Simulation summary

1. CoMn₄Ni₃ (Im3̄m): MEAM (force field) highest phonon frequency at q = 0 for the cell used in the calculation 306.2 cm^-1, excess enthalpy over a mechanical mixture of Pm3̄m NiMn and Pm3̄m CoMn 7.316 meV atom⁻¹
2. Zr2TiCo3Cu6 (Fmmm): EAM (force field) (remark: doubtful: it relaxed to a cell whose proportions differ from the given one's by over 8%) highest phonon frequency at q = 0 for the cell used in the calculation 305.8 cm^-1, excess enthalpy over a mechanical mixture of I4/mmm ZrCoCu₂ and I4/mmm TiCoCu₂ -6.023 meV atom⁻¹
3. As₇BiSe₁₂ (Pm): PET-OMAD-S (machine-learned potential) highest phonon frequency at q = 0 for the cell used in the calculation 255.1 cm^-1
4. CaMgMo₂O₈ (P422): MACE-MPA-0+D3(BJ) (machine-learned potential) highest phonon frequency at q = 0 for the cell used in the calculation 829.0 cm^-1
5. Ag4Hg2SiGeS6Te2 (Pm): PET-OMat-S+D3(BJ) (machine-learned potential) highest phonon frequency at q = 0 for the cell used in the calculation 503.6 cm^-1, excess enthalpy over a mechanical mixture of Cm Ag₂HgGeS₃Te and Cm Ag₂HgSiS₃Te 0.592 meV atom⁻¹
6. Hf3TiV2Si4Ge2 (Pmm2): PET-OMat-S (machine-learned potential) highest phonon frequency at q = 0 for the cell used in the calculation 368.7 cm^-1
7. Pb₄S₂SeSn₂Te₃ (Amm2): MACE-MPA-0 (machine-learned potential) highest phonon frequency at q = 0 for the cell used in the calculation 205.5 cm^-1
8. Ca4MgCo3S8 (Fmm2): PET-OMat-S (machine-learned potential) highest phonon frequency at q = 0 for the cell used in the calculation 419.5 cm^-1, excess enthalpy over a mechanical mixture of Pmmn CaMgS₂ and Pmmn CaCoS₂ 47.02 meV atom⁻¹